Simulation summary

The W solute atom at the (0001) surface of elemental ruthenium in P6_3/mmc (unreconstructed stepped (01-19) slab, A- and B-type steps alternating, terraces 10.5 Å wide on average, W impurity on an outermost-layer Ru site at the inner corner of the B step (close-packed, triangular microfacet), 8.1 Å of step per impurity) was studied in r²SCAN+rVV10 on rescaled PBEsol geometries, where its atomic magnetic moment of tungsten equals 0.0 Bohr magnetons.